Within LAK, KBaSb(110) (F4̄3m, #216) (slab thickness = 8.6 Å) is found to have a VBM depth below vacuum of 3.13 eV.
Within HSE, RhNbO₄(010) (P2/c, #13) (slab thickness = 11.4 Å) is found to have a VBM depth below vacuum of 7.68 eV.
Within PBEsol+D3(BJ), a sheet of SnGeS₂Se₂ (Cm, #8) (4 ML) (remark: doubtful) is found to have a VBM depth below vacuum of 5.49 eV.
Cd₂SnGeAs₄(100) (I4̄2m, #121) (slab thickness = 8.8 Å) was studied in LDA, where its VBM depth below vacuum equals 4.88 eV.
Within HSE, the (11-20) surface of NiAs-type MgSe (P63/mmc) (11.5 Å film) is found to have a VBM depth below vacuum of 6.43 eV.
Within r²SCAN+rVV10, Co₂Ge₃O₈(100) (C2/m, #12) (slab thickness = 14.3 Å) (remark: doubtful: the cells may be in different spin or electronic states, so their differences needn't come from the stated change) is found to have a VBM depth below vacuum of 4.95 eV.
A sheet of GeSb2Se4 (R3m) (1 layer) was studied in LAK (remark: doubtful), where its VBM depth below vacuum equals 5.68 eV.
Within r²SCAN+D3(BJ)-ATM, LiCNS(010) (Pnma, #62) (slab thickness = 9.1 Å) is found to have a VBM depth below vacuum of 6.31 eV.
Cu₂SiSe₃(100) (Cmc2₁, #36) (slab thickness = 5.7 Å) was studied in HSE, where its VBM depth below vacuum equals 5.70 eV.
The (010) surface of NaHClBr (Cm) (8.8 Å film) was studied in r²SCAN, where its VBM depth below vacuum equals 7.03 eV.
A sheet of PbZnTe₂ was studied in PBEsol+D3 (remark: doubtful), where its VBM depth below vacuum equals 5.61 eV.
Within HISS, the (001) surface of BaAuGa (P213) (6.9 Å film) is found to have a VBM depth below vacuum of 2.87 eV.
Within GGA-PBEsol, Pb₄SnSSe₄(100) (C2/m, #12) (slab thickness = 12.3 Å) is found to have a VBM depth below vacuum of 4.66 eV.
Within PBEsol+D3(BJ), a (001) film of CsBH₄ (thickness t ≈ 14 Å (ordered-cell indices)) is found to have a VBM depth below vacuum of 6.37 eV.
Ga₂GeSe(110) (I4̄2d, #122) (slab thickness = 10.1 Å) was studied in GGA-PBEsol, where its VBM depth below vacuum equals 4.81 eV.
The (11-20) surface of Ga3AlP2Sb2 (P3m1) (8.2 Å film) was studied in GGA-PBEsol, where its VBM depth below vacuum equals 5.02 eV.
Within HISS, the (010) surface of RbKC2 (Pnma) (14.3 Å film) is found to have a VBM depth below vacuum of 4.75 eV.
Within LDA, SrSnS₂(100) (P2₁/m, #11) (slab thickness = 4.2 Å) is found to have a VBM depth below vacuum of 4.43 eV.
HgGeSe(110) (Pmn2₁, #31) (slab thickness = 13.3 Å) was studied in GGA-PBEsol, where its VBM depth below vacuum equals 4.66 eV.
Within HSE, a (001) film of BiAlO₃ (around 10 Å in thickness, indices relative to the ordered structure's axes, outermost Bi exchanged for Ga) is found to have a VBM depth below vacuum of 5.88 eV.
The (110) surface of zinc-blende BP (F-43m) (9.6 Å film) was studied in r²SCAN+rVV10, where its VBM depth below vacuum equals 5.80 eV.
Within HISS, a sheet of ZrBrCl is found to have a VBM depth below vacuum of 4.96 eV.
ilmenite-type ZnGeO₃(101̄1) (slab thickness = 12.4 Å) was studied in HSEsol, where its VBM depth below vacuum equals 8.23 eV.
Rb₂TeAt₆(101) (I4/m, #87) (slab thickness = 6.7 Å) was studied in HSEsol, where its VBM depth below vacuum equals 6.12 eV.